Calculated properties

[PBEsol at r2SCAN's lattice] monoclinic HfO2 (P2_1/c), C_O–Ti_Hf complex, C1-symmetric defect at the 3-fold O site, q = +4: average C–O bond length over 2 bonds to the defect C = 1.318 Å
[r2SCAN + one-dimensional multiphonon theory with HSE06 coupling] α-Al2O3, P_O center, total magnetization (μB): 0 for q = +7, 1 for q = +6 (remark: it has rearranged away from the named sites; one charge is never the lowest (negative U); the same atoms are lower as another defect; an unsure charge correction; from an extrapolated curve; other routes probably dominate; such values missed their lab check badly, and real capture can be far faster): σ_n (direct multiphonon, 300 K, q = +7) = 1.1e-24 cm²
[rev-vdW-DF2] Ni(CH2CHCH)(ads) → Ni(ads) + CH2CHCH(ads) on NiSi(111) with mixed Ni/Si termination (remark: this method puts whole depositions too far uphill): energy of reaction with all species adsorbed separately = -0.07 eV
[ωB97X-D3(BJ)] gaseous MoF5(NHMe), name: pentafluoro(methylamido)molybdenum: zero-point energy correction = 1.834 eV